DFT results

When C diffusion along the coincidence interface of Rh(111) with Ti(0001) (heterointerface cell of 16:13 surface cells at 13.9°, Ti lattice strained to fit by 1.6% and 1.6%) is calculated with RPBE (remark: the same calculation in r2SCAN missed its lab check; an idealized interface; the defect probably lies lower away from the interface), the ΔE(C_i) relative to the most stable C state there is 0.00 eV.